Computed values

Compound; Symmetry; Case; Method; Remark; Result; experimental value
InGa3Al2P6; P3m1; -; r²SCAN; -; energy of formation -0.55 eV/atom; -
Li6YLuAs4; C2/m; -; GGA-PBEsol; -; "shear modulus (Hill average) 49.80 GPa; Young's modulus (Hill average) 116.4 GPa; highest zone-centre vibration of the computed cell 471.4 cm⁻¹; energy of mixing from Li3YAs2 and Li3LuAs2 in the P-3m1 structure 0.987 meV/atom; Poisson's ratio (Hill average) 0.169; longitudinal speed of sound in a polycrystal 4.989 km/s"; -
HgZn4Te5; R3m; pressure: 0.5 GPa; HSE; -; "lattice constant a 4.386 Å; lattice constant c 53.86 Å; density 6.106 g/cm³; mean distance to the nearest neighbour 2.667 Å; shortest distance from Zn to its first shell of neighbours 2.646 Å; longest distance from Zn to its first shell of neighbours 2.674 Å"; -
CsRb2VO4; I-42m; pressure: 2.5 GPa; DD-RSH-CAM; -; calculated smallest direct gap 7.654 eV; -
half-Heusler ScAuSn; F-43m; at 3 GPa; GGA-PBEsol; -; "lattice constant a 6.356 Å; density 9.329 g/cm³; mean distance to the nearest neighbour 2.752 Å; shortest distance from Au to its first shell of neighbours 2.752 Å; longest distance from Au to its first shell of neighbours 2.752 Å; change in volume -2.691 %"; ScAuSn (MgAgAs type, F-43m) at ambient pressure: a = 6.422 Å (X-ray powder diffraction)
AgPS; Pnma; pressure: 4.5 GPa; GGA-PBEsol; without LO-TO splitting; top optical phonon 526 cm-1; -
YScAs; P4/nmm; -; GGA-PBEsol; doubtful: two programs disagree under PBEsol; resistivity times mean free path, ρλ (along c) 89.30 10⁻¹⁶ Ω m²; -
AgSc2In; Pmmm; -; WC; -; calculated band gap 0.00 eV; -
Rb2SBr4I2; C2/m; -; MACE-MPA-0 (machine-learned potential); -; lowest optical phonon at the zone centre (negative if imaginary) 21.25 cm⁻¹; -
TaTiC2; Pmmn; -; GAM; -; calculated band gap 0.00 eV; -
MgB; R-3m; -; GGA-PBEsol; -; "resistivity from phonons at 300 K (in the basal plane) 5.074 μΩ cm; resistivity from phonons at 300 K (along c) 8.620 μΩ cm; electron-phonon coupling constant λ 0.395; electrons' mean free path at 300 K 27.21 nm"; -
MgCdHgTe3; Cm; -; GGA-PBEsol; -; lowest optical phonon at the zone centre (negative if imaginary) 27.64 cm⁻¹; -